Simulation summary

r²SCAN+rVV10//rev-vdW-DF2 run on SiH₂Cl₂* dissociation to SiHCl₂* + H* over Si-precovered, Si-terminated NbSi₂(10-12) (13.7 adatoms/nm²), in-plane cell area 1.53 nm² (remark: the same calculation in rev-vdW-DF2 missed its lab check on clean surfaces' barriers; the layer has a lower arrangement that the search missed; the surface itself rearranges) finished: activation barrier from the adsorbed reactant = 0.62 eV, energy of the transition state relative to the gas-phase reactant = 0.19 eV
r²SCAN+rVV10//rev-vdW-DF2 run on CH₂CH(CH)O(ads) → CHCH(CH)O(ads) + H(ads) on the Ir(100) surface (remark: the same calculation in rev-vdW-DF2 missed its lab check) finished: activation barrier from the adsorbed reactant = 0.71 eV
RPBE//rev-vdW-DF2 run on CH₃CH(CH₃)NH* → CH₃CH(CH₃)N* + H* on Co/Si-terminated CoSi₂(110) finished: activation barrier from the adsorbed reactant = 1.16 eV
optB88-vdW//rev-vdW-DF2 run on reaction Ni(acac)2* → Ni(CH3C(O)CHC(CH2)O)(acac)* + H* on Ni/Si-terminated NiSi(111) precovered with 5.2 Cl per nm², 1.54 nm² cell, acac: acetylacetonate (remark: the same calculation in rev-vdW-DF2 missed its lab check on clean surfaces' barriers; the layer rearranges into a higher form than its reference, and a lower one may exist; the search may have missed a lower arrangement of the layer) finished: activation barrier from the adsorbed reactant = 1.34 eV
r²SCAN+rVV10//rev-vdW-DF2 run on reaction Ni(acac)* → Ni(CH3C(O)CHC(CH2)O)* + H* on Al-terminated NiAl(100), acac: acetylacetonate (remark: the same calculation in rev-vdW-DF2 missed its lab check) finished: activation barrier from the adsorbed reactant = 0.89 eV
optB88-vdW//rev-vdW-DF2 run on reaction CH* → C* + H* on Al/Cu-terminated η2-CuAl(001) (axes b < c < a) (remark: the same calculation in rev-vdW-DF2 missed its lab check) finished: activation barrier from the adsorbed reactant = 1.89 eV
optB88-vdW//rev-vdW-DF2 run on reaction AlH3(N(CH3)3)* → AlH3* + N(CH3)3* on Al-terminated RuAl(100) precovered with 22.3 Ru per nm², in-plane cell area 1.07 nm² (remark: the same calculation in rev-vdW-DF2 missed its lab check on clean surfaces' barriers; a bond is so stretched that an adsorbate may be little more than its pieces; the program warned about an electronic state; a pose with a barely broken bond is lower; an adsorbed state may be short-lived; it may split as it lands; the layer has a lower arrangement that the search missed; the layer is metastable) finished: activation barrier from the adsorbed reactant = 1.65 eV
optB88-vdW//rev-vdW-DF2 run on the reaction CH3CH(CH3)OH* → CH3CH(CH3)O* + H* on Ru(0001) precovered with 1.9 chd per nm², 1.59 nm² cell, chd: 1,3-cyclohexadiene (remark: the same calculation in rev-vdW-DF2 missed its lab check on clean surfaces' barriers) finished: activation barrier from the adsorbed reactant = 0.59 eV
r²SCAN+rVV10//rev-vdW-DF2 run on reaction MoO(acac)2* → Mo(acac)2* + O* on Mo(111), acac: acetylacetonate (remark: the same calculation in rev-vdW-DF2 missed its lab check) finished: activation barrier from the adsorbed reactant = 0.74 eV
rev-vdW-DF2 run on CH₄* → CH₃* + H* on Si/Ti-terminated Ti₅Si₃(0001) (remark: this method missed its lab check; the program warned about an electronic state) finished: activation barrier from the adsorbed reactant = 0.42 eV, energy of the transition state relative to the gas-phase reactant = 0.19 eV
RPBE//rev-vdW-DF2 run on the reaction NiCp(NO)* → Ni(cyclo[CCHCHCHCH])(NO)* + H* on Ni-terminated δ-Ni2Si(100) (axes b < a < c) precovered with 13.4 Si per nm², 1.05 nm² cell (remark: an adsorbed state may be short-lived; the surface itself rearranges) finished: activation barrier from the adsorbed reactant = 1.88 eV
r²SCAN+rVV10//rev-vdW-DF2 run on fragmentation of surface-bound AlH(CH₃)₂ into surface-bound AlH(CH₃) and CH₃ on IrAl(110) with Al/Ir termination and a pre-existing Ir adlayer of 15.6 atoms nm⁻², in-plane cell area 1.02 nm² (remark: the same calculation in rev-vdW-DF2 missed its lab check on clean surfaces' barriers; a bond is so stretched that an adsorbate may be little more than its pieces; a pose with a barely broken bond is lower; an adsorbed state may be short-lived; it may split as it lands; further bonds break past the saddle) finished: activation barrier from the adsorbed reactant = 0.40 eV
r²SCAN+rVV10//rev-vdW-DF2 run on CH₃OH* → CH₂OH* + H* step on Al-terminated D0₂₃-ZrAl₃(110) (remark: the same calculation in rev-vdW-DF2 missed its lab check) finished: activation barrier from the adsorbed reactant = 1.67 eV, energy of the transition state relative to the gas-phase reactant = 0.80 eV
r²SCAN+rVV10//rev-vdW-DF2 run on reaction Al(hfac)(CH3)* → Al(hfac)* + CH3* on Al/Cu-terminated θ-CuAl2(101), hfac: hexafluoroacetylacetonate (remark: the same calculation in rev-vdW-DF2 missed its lab check) finished: activation barrier from the adsorbed reactant = 0.78 eV
r²SCAN+rVV10//rev-vdW-DF2 run on elementary step N₂O* → N₂* + O* on Cl-covered Rh(111) with 6.0 preadsorbed Cl atoms per nm², in-plane cell area 1.01 nm² (remark: the same calculation in rev-vdW-DF2 missed its lab check on clean surfaces' barriers; the slab's lower magnetic state isn't used) finished: activation barrier from the adsorbed reactant = 0.56 eV, reverse activation barrier from the separately adsorbed products = 2.75 eV, energy of the transition state relative to the gas-phase reactant = -0.10 eV, energy of the transition state less that on the clean surface, both relative to the gas = 0.45 eV
RPBE//rev-vdW-DF2 run on MoO₂Br₂* → MoO₂Br* + Br* on the Si-terminated Mo₃Si(110) surface with 3.7 N(CH₃)₂/nm² preadsorbed, in-plane cell area 1.35 nm² (remark: the layer rearranges into a higher form than its reference, and a lower one may exist; the barrier may be too high, as the path starts above the reactants' lowest state; the search may have missed a lower arrangement of the layer; the reactant is unbound in this method, so this means little) finished: activation barrier from the adsorbed reactant = 0.15 eV